Computed values

With r2SCAN+D4, we obtain for cubic Laves phase MgCu₂ a bulk modulus of 107 GPa. In experiments on it, the bulk modulus is 87.99 GPa (298 K, adiabatic).